First-principles data

neutral complex [SeO2(OH)2] in water, T-4 geometry, singlet spin state / ωB97M-V/SMD//B3LYP-D4 with no outer waters / IAO-derived charge on the selenium atom 2.54 e / average IAO charge per hydroxide ligand -0.33 e / average net charge per oxo ligand from IAO population analysis -0.94 e / charge of the most positive hydrogen atom in the intrinsic atomic orbital basis 0.449 e